First-principles data

NaFe(SeO4)2 [C2/m] by r²SCAN+U => magnetic moment per atom 0.00 μB per atom
CuMnFeS4 [P4122] by r²SCAN => magnetic moment per atom 0.00 μB per atom
K3NpS4 [P2/c] by r²SCAN+rVV10 => magnetic moment per atom 0.00 μB per atom
YZrCo2Zn [Imm2] by r²SCAN => magnetic moment per atom 0.00 μB per atom
Ti2NiGe2 [C2/m] by r²SCAN => magnetic moment per atom 0.03 μB per atom
Ba4RuIr2O10 [Cmc21] by r²SCAN => magnetic moment per atom 0.12 μB per atom
Na3Sc2PaTe6 [C2/m] by r²SCAN+rVV10 => magnetic moment per atom 0.16 μB per atom
CsAg5F8 [C2/m] by r²SCAN => magnetic moment per atom 0.14 μB per atom